Calculated properties

compound & symmetry & system & functional & remark & result \\
\hline
Co$_4$InSe$_8$ & I$\bar{4}$m2 & Te$_\text{Se}$ (3-fold site), 1 in 16 & r²SCAN+rVV10 & - & electronic density of states near the Fermi level (within about 0.4 eV) 0.492 states/eV per atom \\
SnGe5Si2 & Pm & - & DFT-r2SCAN & - & cell length a 6.662 Å; lattice parameter b 4.027 Å; lattice parameter c 6.997 Å \\
Sr2TaO4 & I4/mmm & neutral O vacancy (next to 1 Ta), 35-atom cell, from the pure elements & DFT-HSE06 & doubtful: it includes the strain energy of another functional's geometry & formation energy 5.48 eV \\
Y$_2$Pd$_2$Ga(101) surface & P4/mbm & 11.5 Å film & HISS & - & electronic density of states near the Fermi level (within about 0.2 eV) 0.460 states/eV per atom \\
ScPd$_6$Sn$_2$ & P$\bar{6}$2m & - & DFT-HSE06 & - & electronic density of states near the Fermi level (within about 0.4 eV) 0.235 states/eV per atom \\
Y$_2$NiZn(110) surface & Fm$\bar{3}$m & 7.3 Å film & DFT-r2SCAN & - & surface energy σ 1.17 J m-2 \\
MgZr9In2 & P4/mmm & Al substituting for Mg, 1 in 4 & DFT-HSE06 & - & substitution energy E$_{sub}$ -1.60 eV \\
CaRhPtGa$_2$(100) surface & P4/nmm & 4.2 Å film & v2-sregTM & doubtful & electronic density of states near the Fermi level (within about 0.2 eV) 0.589 states/eV per atom \\
Hf$_3$Te$_2$ & I4/mmm & Gd$_\text{Hf}$ (10-fold site), 1 in 15 & PET-OMat-S (machine-learned potential) & doubtful: it includes the strain energy of another functional's geometry & substitution energy E$_{sub}$ 0.78 eV \\
Ta$_3$FeCo$_7$Sn & R3m & - & PET-OMat-S (machine-learned potential) & - & ΔH$_f$ -0.16 eV atom⁻¹ \\
Al$_6$BP$_7$ & R3m & neutral Va$_\text{P}$ (site 6 of 7), 42-atom cell & DSH & - & calculated widest band gap in the vicinity of the Fermi level 1.029 eV; total magnetization of the cell 1 μB; highest spin magnetic moment among all atomic sites 0.198 μB \\
PtPdSi$_2$(010) surface & Pmc2$_1$ & 12.0 Å film & DFT-PBEsol & - & electronic density of states near the Fermi level (within about 0.2 eV) 0.489 states/eV per atom \\
ScBiS$_2$ & P1 & neutral Va$_\text{S}$ (site 4 of 4), 32-atom cell, from the pure elements & PET-OMAD-S (machine-learned potential) & - & formation energy 2.26 eV \\
YbBr$_2$(010) surface & Pnnm & 10.1 Å film & r²SCAN+D4 & doubtful: it includes the strain energy of another functional's geometry & surface energy σ 0.36 J m-2 \\
Sr$_5$InGa$_5$ & P$\bar{6}$m2 & neutral He$_\text{i}$, 33-atom cell & vdW-DF2 & - & electronic density of states near the Fermi level (within about 0.4 eV) 0.534 states/eV per atom \\
NbMoN$_2$ & P$\bar{6}$m2 & neutral Va$_\text{Nb}$, 36-atom cell, from the pure elements & DFT-HSE06 & doubtful: it includes the strain energy of another functional's geometry & formation energy 1.19 eV \\
MgRh$_2$Al(110) surface & P4/mmm & 10.6 Å film & DFT-HSE06 & - & workfunction 4.44 eV \\
Ag$_6$Cu & I4/mmm & neutral Va$_\text{Ag}$ (site 2 of 3), 35-atom cell, Cu-rich & r²SCAN+D3(BJ) & - & formation energy 1.07 eV \\
Mg$_2$Cd$_2$S$_3$Se(010) surface & Cm & 8.2 Å film & DFT (LDA) & doubtful: it includes the strain energy of another functional's geometry & surface energy σ 0.54 J m-2 \\
TiNbCN & P4mm & neutral Va$_\text{Nb}$ (next to 1 C and 5 N), 32-atom cell & rSCAN & - & electronic density of states near the Fermi level (within about 0.4 eV) 0.347 states/eV per atom \\
Cr$_2$TiHf$_2$N$_5$ & R$\bar{3}$m & neutral Hf$_\text{Ti}$, 40-atom cell & DFT-r2SCAN & - & electronic density of states near the Fermi level (within about 0.4 eV) 0.281 states/eV per atom; DOS spin polarization near E$_F$ -1.52 %; total magnetization of the cell 22.02 μB; highest spin magnetic moment among all atomic sites 2.495 μB \\
Y2Sc4Ge3O2 & I4/mmm & - & HISS & - & electronic density of states near the Fermi level (within about 0.4 eV) 0.402 states/eV per atom \\
CuTa$_2$O$_6$(001) surface & P$\bar{1}$ & 11.9 Å film & DFT-HSE06 & not the ground state & electron affinity 2.69 eV \\
Cs$_2$PbF$_2$Cl$_2$(100) surface & I4/mmm & 12.2 Å film & DFT-PBEsol & - & electron affinity 1.61 eV \\
Cr$_2$Al(10$\bar{1}$0) surface & P$\bar{3}$m1 & 3.5 Å film & DFT-PBEsol & - & electronic density of states near the Fermi level (within about 0.2 eV) 0.880 states/eV per atom \\
InAl$_2$Se$_3$ & C2/m & - & PET-OMAD-S+D3(BJ) (machine-learned potential) & - & modulus of rigidity (Hill average) 16.06 GPa; Hill-averaged Young's modulus 41.21 GPa; maximum zone-centre phonon frequency ω$_{max}$ of the modelled cell 426.6 cm^-1; Voigt-Reuss-Hill Poisson ratio ν$_{VRH}$ 0.283 \\
ScPoBr & Pmmn & two-dimensional structure, 2 layers & BEEF-vdW & - & electron affinity 4.68 eV \\
BaRu$_2$O$_6$(11$\bar{2}$0) surface & P$\bar{3}$1m & 7.9 Å film & DFT-r2SCAN & - & electronic density of states near the Fermi level (within about 0.2 eV) 0.409 states/eV per atom \\
VRh$_6$Al & P4/mmm & Au$_\text{Rh}$ (site 2 of 2), 1 in 24 & DFT-PBEsol & - & electronic density of states near the Fermi level (within about 0.4 eV) 0.810 states/eV per atom \\
NiAgCu2 & I4/mmm & (100) surface, 7.5 Å film & DFT (LDA) & doubtful: it includes the strain energy of another functional's geometry & surface energy σ 1.88 J m-2 \\
Hf$_2$TiTe$_6$ & - & two-dimensional structure & SOGGA & doubtful & electronic density of states near the Fermi level (within about 0.4 eV) 0.339 states/eV per atom \\
Cs2MgCl4 & I4/mmm & (100) surface, 7.6 Å film & N12-SX & - & electron affinity 1.39 eV \\